[SCAN] hexagonal CaHgGe [P6_3mc] (remark: doubtful: it includes the strain energy of another functional's geometry): E_f = -0.63 eV atom⁻¹
[r²SCAN] LiBi2NbO6 [P21/c]: E_f = -1.99 eV atom⁻¹
[PET-MAD-S 1.6 (machine-learned potential)] tetragonal Pb3ZnS4 [P4/mmm]: E_f = -0.61 eV atom⁻¹
[r²SCAN] orthorhombic ordered KRu2As1.5P0.5 [Amm2]: E_f = -0.56 eV atom⁻¹
[GGA-PBEsol] trigonal MgZn2SeTe2 [P3m1]: E_f = -0.59 eV atom⁻¹
[RPA@PBEsol] NiRu [Pm-3m] (remark: doubtful: it includes the strain energy of another functional's geometry): E_f = 0.26 eV atom⁻¹
[GGA-PBEsol] Rh5Ni3 [Cmmm]: E_f = 0.06 eV atom⁻¹
[HSE] rhombohedral BaPdCuGa [R3m]: E_f = -0.54 eV atom⁻¹
[GGA-PBEsol] BaCuF6 [R-3m]: E_f = -2.16 eV atom⁻¹
[r2SCAN+D3(BJ)] rhombohedral KHI2 [R-3m]: E_f = -1.00 eV atom⁻¹
[LAK] trigonal Sc3As2S [P-3m1]: E_f = -1.64 eV atom⁻¹
[TM] tetragonal Cs2NaNbOF5 [I4mm] (remark: doubtful: it includes the strain energy of another functional's geometry): E_f = -2.90 eV atom⁻¹
[r²SCAN] trigonal PbCd3SSe3 [P3m1]: E_f = -0.66 eV atom⁻¹
[r²SCAN] hexagonal Hf3Pt2PdAl3 [P-62m]: E_f = -1.00 eV atom⁻¹
[r2SCAN+rVV10] monoclinic WPt2Se4Te2 [Cm] (remark: doubtful: it includes the strain energy of another functional's geometry): E_f = -0.26 eV atom⁻¹
[GGA-PBEsol] trigonal HfPt2Se5Te [P3m1] (remark: doubtful: it includes the strain energy of another functional's geometry): E_f = -0.59 eV atom⁻¹
[r2SCAN+rVV10] Tl3NbP2Cl2 [Fmm2]: E_f = -0.52 eV atom⁻¹
[GGA-PBEsol] FeGeAl [I4mm]: E_f = -0.24 eV atom⁻¹
[HSE] BaCaScNbO6 [R3]: E_f = -3.26 eV atom⁻¹
[GGA-PBEsol] tetragonal WO3 [P-42_1m]: E_f = -2.21 eV atom⁻¹; vs measured: WO3 (yellow, P21/c): formation enthalpy = -200.8 kcal/mol (298 K)
[GGA-PBEsol] tetragonal NbPt2Co [P4/mmm]: E_f = -0.50 eV atom⁻¹
[GGA-PBEsol] orthorhombic Rb8AgAuBr6 [Immm]: E_f = -1.36 eV atom⁻¹
[PET-OMat-S (machine-learned potential)] orthorhombic Ti4Ru2CoCu [Amm2]: E_f = -0.47 eV atom⁻¹
[HSE] TiMoS2Te2 [P-6m2] (remark: doubtful: it includes the strain energy of another functional's geometry): E_f = -0.65 eV atom⁻¹
[MACE-MPA-0 (machine-learned potential)] tetragonal LiO2 [P4_2/mnm] (remark: doubtful: it relaxed to a cell whose proportions differ from the given one's by over 8%): E_f = -0.92 eV atom⁻¹
[MACE-MPA-0 (machine-learned potential)] cubic MgZr3N [Pm-3m]: E_f = -0.75 eV atom⁻¹
[PET-MAD-S 1.6 (machine-learned potential)] BaAgAlH6 [F-43m]: E_f = -0.20 eV atom⁻¹
[HSE] rhombohedral LaNi2TaO6 [R3]: E_f = -2.52 eV atom⁻¹
[MACE-MPA-0 (machine-learned potential)] cubic LaO2 [Fm-3m]: E_f = -2.86 eV atom⁻¹
[PBEsol+D3] monoclinic C18H12N2Te2 [C2] (remark: doubtful: it includes the strain energy of another functional's geometry): E_f = 0.18 eV atom⁻¹
[mBEEF] trigonal CsWSO6 [P312] (remark: doubtful: it includes the strain energy of another functional's geometry): E_f = -1.62 eV atom⁻¹
[GGA-PBEsol] CoReSe4 [Cmmm]: E_f = -0.05 eV atom⁻¹